Computed values

ZrGe2O6 (C222); rigid-ion Morse (force field); volume 20 Å³ per atom